DFT results

Ga2Al2N3As (P3m1), +2% (0001) biaxial strain; PBEsol; density of states within about 0.2 eV of the Fermi level: 0.132 states/eV per atom; energy relative to the unstrained cell: 7.720 meV/atom; mean in-plane stress, positive in tension: 4.188 GPa
CrMo4 (R-3m); MGGAC; density of states within about 0.2 eV of the Fermi level: 0.628 states/eV per atom
Ca3Pt2Au (P4/mmm); LDA; density of states within about 0.2 eV of the Fermi level: 0.361 states/eV per atom
InBSb2 (P-4m2), uniaxial [100] strain of +2%; AM05; density of states within about 0.2 eV of the Fermi level: 0.129 states/eV per atom
Ta7Pt (I4/mmm), uniaxial [100] strain of -0.5%; OFR2; density of states within about 0.2 eV of the Fermi level: 0.706 states/eV per atom
CsKIn2Pb2 (P4mm), +3.38% shear strain between [100] and [001]; PBEsol (remark: doubtful); density of states within about 0.2 eV of the Fermi level: 0.167 states/eV per atom
WMo3 (P4/nmm); N12 (remark: doubtful); density of states within about 0.2 eV of the Fermi level: 0.525 states/eV per atom
LaAuSi2 (R-3m), at the lattice parameters of LaRhSi2; PBEsol+SOC; density of states within about 0.2 eV of the Fermi level: 0.166 states/eV per atom; mean Fermi velocity: 4.558 10⁵ m/s
rock-salt TaC (Fm-3m), -1.6% biaxial strain in the (110) plane; rev-vdW-DF2; density of states within about 0.2 eV of the Fermi level: 0.305 states/eV per atom; mean Fermi velocity: 9.703 10⁵ m/s; mean in-plane stress, positive in tension: -11.26 GPa
ordered Ge0.5Si1.5C3 (Cm), at a pressure of 10 GPa; LDA; density of states within about 0.2 eV of the Fermi level: 0.141 states/eV per atom
PdPt5 (C2/m); BEEF-vdW; density of states within about 0.2 eV of the Fermi level: 1.985 states/eV per atom
Al2CTe (P-4m2); PBEsol; density of states within about 0.2 eV of the Fermi level: 0.197 states/eV per atom; mean Fermi velocity: 4.285 10⁵ m/s; shear modulus (Hill average): 41.36 GPa; Young's modulus (Hill average): 108.0 GPa; elastic constant C11: 154.8 GPa; elastic constant C12: 60.24 GPa